crystal & symmetry & functional & mean density of states in a window of roughly ±0.4 eV centred on E_F [states/eV per atom] \\
\hline
WMo₉ & P4/mmm & DFT-PBEsol & 0.631 \\